DFT results

| Formula | Space group | Case | Functional | Remark | Result | measured |
|---|---|---|---|---|---|---|
| amorphous SiO2 surface bearing 4.1 OH groups per nm² | - | reaction O-H* + Ru(cymene)(chd) → O-Ru(chd)(cymene·H)* (Ru(cymene)(chd) = (1,3-cyclohexadiene)(p-cymene)ruthenium) at a full inhibitor layer of acetic acid (bound by AcOH + OH* → C2H3O2* + H2O; 3.4 per nm²), cell footprint 1.45 nm², gas pressure set to 10 Pa | transition-state theory on rev-vdW-DF2//r²SCAN+rVV10 | not checked against measurements; an unconfirmed saddle; one patch of a glass that a learned potential made; the product can fall back, so it assumes a further step that takes 1 s; the slab has a lower form; with estimated vibrations | log10 of the net rate per site in s⁻¹, ignoring competing reactions (150 °C) -33.9; log10 of the net rate per site in s⁻¹, ignoring competing reactions (250 °C) -30.6; log10 of the net rate per site in s⁻¹, ignoring competing reactions (350 °C) -28.3 | - |
| formation of 2 O* from O2* on Ir(111) carrying 1.2 EtCp groups/nm² | - | slab area 1.61 × 10⁻¹⁴ cm² per cell | rev-vdW-DF2 | not checked against measurements | reaction energy (each species adsorbed separately) -2.18 eV | - |
| a 3-atom Rh cluster on bare β-Si3N4(0001) | - | lowest form found, unreacted with the surface | rev-vdW-DF2 | the same calculation in r2SCAN+rVV10 missed its lab check; the surface is metastable, as it has a lower form | binding energy per atom against isolated adatoms (positive if bound) 0.24 eV; energy to detach one atom as an isolated adatom 0.37 eV; energy per atom relative to the bulk metal 0.54 eV; binding energy per atom against free atoms (positive if bound) 5.57 eV | - |
| α-aluminum oxide | R-3c, #167 | oxygen vacancy defect (Vac_O), total magnetization (μB): 0 for q = 0, 1 for q = -1 | HSE06 | one charge is never the lowest (negative U); such values missed their lab check | relaxation energy (charge 0, from the geometry of charge -1) 1.87 eV; Huang Rhys factor (charge 0, from the geometry of charge -1) 42; effective phonon energy (charge 0, along the 0/-1 configuration coordinate) 39 meV; effective phonon energy (charge -1, along the 0/-1 configuration coordinate) 36 meV; emission width at 0 K (hole capture at charge -1) 0.72 eV | - |
| gaseous PCl2(SH) | - | name: dichloro(sulfanyl)phosphine | ωB97M-V//ωB97X-D3(BJ) | - | change in the cation's energy on relaxing from the neutral's geometry -0.58 eV | - |
| pristine Ru(0001) | - | C atom (in C6H14NSi; bonded to 3 H and C; one of 4 alike) of reacted SiH3(NiPr2) (split into C6H14NSi (on Ru) and 3 × H (on Ru)), adsorbed at an areal density of 0.99/nm² | r²SCAN ΔSCF on r²SCAN+rVV10 geometries | not checked against measurements; other products may be lower; the hole is probably overscreened in this small cell; a charge-transfer final state, so the main line may lie higher | core-level C 1s binding-energy shift (relative to C bonded to 3 H and C in gaseous SiH3(NiPr2), after adding the adsorbate-free surface's work function) -0.58 eV; final-state (screening) part of the C 1s shift (relative to C bonded to 3 H and C in gaseous SiH3(NiPr2), after adding the adsorbate-free surface's work function) -1.50 eV | - |
| the reaction CH3NH* → CH2NH* + H* on Al/Sc-terminated Al3Sc(111) | - | - | harmonic transition-state theory on r²SCAN+rVV10//rev-vdW-DF2 | the same calculation in rev-vdW-DF2 missed its lab check on barriers | log10 of the forward rate constant in s⁻¹ (200 °C) 3.7; log10 of the forward rate constant in s⁻¹ (300 °C) 5.2; log10 of the forward rate constant in s⁻¹ (400 °C) 6.3; log10 of the backward rate constant in s⁻¹ (300 °C, per site at unit coverages) 2.9 | - |
| pristine Mo(110) | - | ordered monolayer of the phosphonic acid C12H27O3P (R-PO(OH)2 → RPO3H* + ½ H2, R = dodecyl) | r²SCAN+rVV10 on rev-vdW-DF2 geometries | not checked against measurements; a small difference, which magnifies errors | reaction energy per added molecule (on going from 3.58 to 4.09 per nm², negative if favourable) -4.2 eV; reaction energy per added molecule (on going from 4.09 to 4.77 per nm², negative if favourable) -5.2 eV | - |
| titanium monosilicide | Pnma, #62 | free-standing (010) nanofilm (thickness 1.09 nm), number of atomic layers N = 6 | r2SCAN | this method missed its lab check on elements' work functions | work function 3.95 eV | - |
| anatase TiO2:Hf (1 Hf_Ti per 8 f.u.) | - | (101) thin film, 0% in-plane biaxial strain, P-42m, in the ideal anatase cell setting | LDA | the same calculation in r2SCAN+rVV10 missed its lab check; r2SCAN+rVV10 missed a lab check of how strain shifts anatase's soft mode | soft-mode frequency along a 109 cm-1; soft-mode frequency along b 110 cm-1; soft-mode frequency along c 309 cm-1; soft-mode share of the ionic permittivity along a 0.19; soft-mode share of the ionic permittivity along b 0.19; soft-mode share of the ionic permittivity along c 0.39 | - |
| c-silicon | - | arsenic at a substitutional site paired with oxygen in an interstitial position (As_Si–O_i), lowest-energy configuration for each charge state | HSE06 | - | relaxation volume (charge +1, Fermi level at the valence band top) 14.3 Å³; relaxation volume (charge +1, Fermi level at the conduction band bottom) 11.4 Å³; slope of the formation energy with tensile biaxial strain in the (001) plane (charge +1, Fermi level at the valence band top) -110 meV/%; slope of the formation energy with tensile strain under uniaxial stress along [110] (charge +1, Fermi level at the valence band top, minimum over orientations) -104 meV/%; slope of the formation energy with tensile strain under uniaxial stress along [110] (charge +1, Fermi level at the valence band top, maximum over orientations) 2 meV/% | - |
| oxygen vacancy near the interface of silicon (001) with Si4O5N2 | - | 4.7 Å into the amorphous Si4O5N2 from interface 1, total charge 0, reaction: among the atoms of Si-Si + H2O, a step that breaks O-H and forms Si-H | HSE06 + transition-state theory with a kT/h prefactor | one path at one site in one model; a more direct path may be much lower; may include a change elsewhere in the stack; not checked against measurements | log10 of the zero-point-corrected reverse rate per second (at 125 °C) -31.5; log10 of the zero-point-corrected reverse rate per second (at 400 °C) -13.1 | - |
| zinc-blende aluminum arsenide | F-43m, #216 | oxygen-for-arsenic substitution paired with a silicon-for-aluminum substitution (O_As–Si_Al), charge +1, C3v symmetry, local vibrational mode: the 2nd highest of 5, mostly of atoms other than the defect's O and Si | r2SCAN | may lie within the host's longitudinal optical band | harmonic wavenumber 409 cm-1; harmonic wavenumber (64-site cell, one k-point) 409 cm-1 | - |
| amorphous oxide of In and Zn in the atomic ratio 1:1 | - | In atom (bonded to 5 O; 2.73 Å from the defect) at an O vacancy holding two H (charge +2; as one H on metal and a hydroxyl; the missing O was bonded to 3 In and 1 Zn; nearest metals Zn at 1.9 Å, In at 2.2 Å, In at 2.2 Å, In at 2.7 Å and Zn at 3.3 Å) | HSE06 on r²SCAN geometries | such values missed their lab check, which had only other elements; a learned potential made the glass; the structure isn't a minimum in HSE06 | quadrupole coupling C_Q of ¹¹⁵In -275 MHz | - |
| AlN (wurtzite), Si content 12.5% of cation sites, compensating cation vacancies 4.17% of cation sites | - | single-domain, fully relaxed Al40Si6N48 supercell, one special quasi-random structure | PBEsol | the same calculation in r2SCAN+rVV10 missed its lab check | piezoelectric constant d33 6.3 pm/V; piezoelectric constant d31 -2.5 pm/V; piezoelectric constant d15 -3.2 pm/V; piezoelectric constant d33,f of a clamped film (along c) 4.81 pm/V | - |
| CoSi2 | Fm-3m | (111) surface, fluorite-type structure, 15.3 Å slab, relaxed in the 1×1 cell, cut between atomic planes 1.53 Å apart, with Si outermost on both sides | r2SCAN | - | work function 5.26 eV | CoSi2 (Fm-3m): work function = 4.4 eV |
| Ruddlesden–Popper (RP) compound Sr2TiO4 | - | epitaxial (001) film, 0% in-plane biaxial strain, I4/mmm symmetry | HSE06 on r²SCAN+rVV10 geometries | not checked against measurements | calculated band gap 3.55 eV | - |
| zirconium dioxide | P42/nmc, #137 | tetragonal structure, in tension along [001], other stresses relaxed | RPBE | - | true tensile stress (at 1% tensile strain) 1.79 GPa; true tensile stress (at 2.5% tensile strain) 4.11 GPa | - |
| defect complex of an oxygen vacancy and an added hydrogen atom near the a-SiO2/a-InGaZnO4 heterointerface (model 2) | - | 5.7 Å into the a-SiO2 from interface 2 | HISS | one site in one model; the passivant doesn't stay bonded at the defect; its depth differs with its charge; the same calculation in HSE06 missed its lab check | transition level above valence band of amorphous InGaZnO4 (+3/+1) 2.23 eV | - |
| NiAl | Pm-3m | (501) surface, unreconstructed, vicinal to Al-ended (100), second lowest-energy edge termination in PBEsol at midway chemical potentials, whose least coordinated atom is Al with 6 neighbours, with 0.5 more Al atoms per period than the crystal and its terraces would have | r²SCAN+rVV10 on rescaled PBEsol geometries | not checked against measurements; may include a rearrangement that the flat terrace's cell can't make | surface energy (chemical potentials midway between the pure elements' limits) 2.53 J/m² | - |
| Ge(OH)3-NH2 + H2O reaction (aq, Ge–N cleavage, cluster model of oxidized Ge nitride surface) | - | pure water, 3 explicit water molecules added, via the associative pathway | ωB97M-V/C-PCM//B3LYP-D4 | this method missed its lab check | Gibbs energy of the reactant complex relative to the separated reactants (25 °C) 10.3 kJ/mol; Gibbs energy of the first transition state relative to the separated reactants (Ge-O forms and 2 H transfers, 25 °C) 42.9 kJ/mol; Gibbs energy of the intermediate relative to the separated reactants (adduct, 25 °C) -9.1 kJ/mol; Gibbs energy of the second transition state relative to the separated reactants (Ge-N breaks, 25 °C) 0.5 kJ/mol; Gibbs energy of the product complex relative to the separated reactants (25 °C) -16.1 kJ/mol | - |
| amorphous InGaZnO4 of low density (5.24 g/cm³) | - | O atom (neighbours Ga at 1.85 Å (which has 4 O), In at 2.06 Å (4 O), In at 2.10 Å (4 O); 2.82 Å from the defect) at an O vacancy holding one H (charge -1; as H on metal; the missing O was bonded to 1 In and 2 Zn; nearest metals In at 1.7 Å, Zn at 1.8 Å, Zn at 1.9 Å, Zn at 2.5 Å and Zn at 3.2 Å) | HSE06 on r²SCAN geometries | such values missed their lab check; a learned potential made the glass; metals trap two of the electrons, and in HSE06 such forms are almost never as stable as charge +1 | quadrupole coupling C_Q of ¹⁷O 4.50 MHz; field-gradient asymmetry η 0.23 | - |
| amorphous multicomponent oxide with In, Ga and Zn cations in a mole ratio of 2:2:1 | - | Ga atom (bonded to 4 O; 3.24 Å from the defect) at interstitial H (charge -1; as H on metal; nearest metals In at 1.9 Å, In at 2.0 Å, In at 2.2 Å, Zn at 2.9 Å and Ga at 3.2 Å) | HSE06 on r²SCAN geometries | such values missed their lab check; a learned potential made the glass; usually not the lowest form at this charge | quadrupole coupling C_Q of ⁷¹Ga 17.0 MHz | - |
| isolated neutral F–In atom pair | - | lowest-energy state found, with respect to the isolated atoms | scalar-relativistic MP2 | not checked against measurements | interaction energy (0.2 Å apart) 8200.9 eV; interaction energy (0.25 Å apart) 5051.1 eV; interaction energy (0.3 Å apart) 3308.4 eV; interaction energy (0.35 Å apart) 2292.3 eV; interaction energy (0.4 Å apart) 1652.6 eV; interaction energy (0.45 Å apart) 1206.8 eV | - |
| O at an interstitial site in amorphous Ga-Zn oxide (Ga:Zn = 5:1 at. ratio) | - | at a site where it rests at charge 0 as a peroxide ion, with O bonded to Ga at 1.90 Å, and O bonded to Ga at 1.92 Å, Ga at 2.01 Å | HSE06 (relaxed in HSE06) | a learned potential made the glass; not checked against measurements, and a related check on crystals missed; one site in one model | transition level below conduction band (0/-1) 1.26 eV; transition level below conduction band (-1/-2) 1.99 eV; transition level above valence band (0/-2) 1.78 eV; transition level above valence band (0/-1) 2.14 eV; transition level above valence band (-1/-2) 1.41 eV | - |
| cubic aluminum antimonide | - | magnesium-for-aluminum substitution (Mg_Al), defects of charge -1 at 1 × 10²⁰ cm⁻³, no scattering by free electrons or holes | PBEsol (partly with r²SCAN force constants) + T-matrix and Boltzmann transport | the same calculation in r2SCAN missed its lab check on dopants that give free carriers | lattice thermal conductivity at 300 K (with only the defect's mass change) 40.5 W/(m K) | - |
| gaseous B(OiPr) | - | name: isopropoxoboron | ωB97M-V//ωB97X-D3(BJ) | - | change in the cation's energy on relaxing from the neutral's geometry -0.38 eV | - |
| gaseous Cr(OH) | - | name: hydroxochromium | binary-encounter-Bethe (BEB) theory on Hartree-Fock orbitals with an ωB97M-V threshold | not checked against measurements; Hartree-Fock's electronic state may differ from DFT's | peak total electron-impact ionization cross section 5.60 Å²; electron energy at the peak of the ionization cross section 80 eV | - |
| I⁺ loss from the rearranged gas-phase CBr3I⁺ ion to give CBr3 | - | - | ωB97M-V//ωB97X-D3(BJ) | not checked against measurements; the ion is at best metastable | dissociation energy at 0 K 2.43 eV | - |
| monoclinic hafnia | P21/c, #14 | nitrogen-for-oxygen substitution paired with a silicon-for-hafnium substitution (N_O–Si_Hf), q = +3, 3-coordinate O site, point group C1 | PBEsol at r²SCAN's lattice | - | mean distance from N to 2 O neighbours (for the defect's N) 1.428 Å; mean distance from Si to 3 O neighbours (for the defect's Si) 1.752 Å | - |
| Pca2_1 HfO2:(Y,Sc) with 6.25% Y and 6.25% Sc on the cation sublattice and 3.12% charge-compensating V_O on the O sublattice | - | fully relaxed, single Hf28Y2Sc2O62 SQS | HSE06 | not checked against measurements | mean optical permittivity 4.31 | - |
| bare C54-TiSi2(001) | - | surface Si atom (bonded to H, 3 Ti and 2 Si; 0.1 Å above the adsorbate-free surface's top heavy atom) beside reacted HCl (split into Cl (on Ti) and H (on Si and Ti)), coverage 0.64 per nm² | r²SCAN ΔSCF on r²SCAN+rVV10 geometries | its lab check passed, but had no case like this; the thin slab distorts; the surface is metastable, as it has a lower form; includes a rearrangement of the slab; other products may be lower | core-level Si 2p3/2 binding energy (from the Fermi level, calibrated to one measured line) 99.41 eV; core-level Si 2p3/2 binding-energy shift (relative to the substrate's own line) 0.44 eV; initial-state part of the Si 2p3/2 shift (relative to the substrate's own line) 0.49 eV; final-state (screening) part of the Si 2p3/2 shift (relative to the substrate's own line) -0.05 eV | - |